Calculated properties

Crystal	Symmetry	Case	Theory	Remark	Result
Pb2HfSnO6	I4mm	at 2 GPa	AM05	-	mean electron mass 0.31 electron masses
CaF2-type cobalt disilicide	-	uniaxial strain ∥ [111]: -3%	GFN1-xTB (tight binding)	-	lowest optical phonon at the zone centre (negative if imaginary) 315.9 cm⁻¹
LiSe2O2Cl	Imm2	-	PBE+D3(BJ)	-	density 2.956 g/cm³; mean distance to the nearest neighbour 1.839 Å; lattice constant a 5.148 Å; lattice constant b 8.711 Å; lattice constant c 5.821 Å; mean distance from the Se site to its first shell of neighbours 2.204 Å
monoclinic Pt3Se2Te4	Cm	-	PBE+D3(BJ)	-	density of states within about 0.2 eV of the Fermi level 0.353 states/eV per atom
PtCu	P4/mmm	at 3 GPa	PET-OMat-S (machine-learned potential)	-	lowest optical phonon at the zone centre (negative if imaginary) 163.6 cm⁻¹
trigonal Pt3Ni5Si4 (platinum nickel silicide)	P3m1	biaxial ε∥ = +1.5%, (10-10) plane	PBEsol	-	volume 12.5 Å³ per atom
delta-H3AlO3	-	-	HSE06@PBE	-	calculated band gap 7.51 eV
kesterite copper zinc tin selenide	I-4	+2% (001) biaxial strain, out-of-plane dimension fixed	PBE	-	mean distance to the nearest neighbour 2.502 Å; shortest distance from Zn to its first shell of neighbours 2.531 Å; longest distance from Zn to its first shell of neighbours 2.531 Å
rhombohedral Zr3SiO8	R-3m	-	PBEsol	-	calculated band gap 2.40 eV
monoclinic ordered Ga0.75Al0.25P0.5As0.5	Cm	-	SevenNet-0 (machine-learned potential)	-	energy of formation -0.43 eV per atom
MoSSe	-	free-standing 2D crystal, ε_biax = +6% in plane	LDA	doubtful	electron affinity 5.02 eV
W3GeSi5	Cm	+3% uniaxial strain along [010]	r²SCAN	doubtful	density of states within about 0.2 eV of the Fermi level 0.083 states/eV per atom